With HSE06 hybrid DFT, we obtain for an oxygen monovacancy in cristobalite-like boron phosphate a transition level above valence band (+2/+1) of 2.29 eV, a transition level below conduction band (+2/+1) of 7.23 eV, a transition level above valence band (+1/0) of 2.67 eV and a transition level below conduction band (+1/0) of 6.85 eV.